DFT results

* ZrPd5In4 [P4/mmm], (101) surface, 9.8 Å film: DFT (r2SCAN) work function φ 4.48 eV